Calculated properties

## Zr2Al [No. 140]
LDA results
volume per atom: 19.9 Å³/atom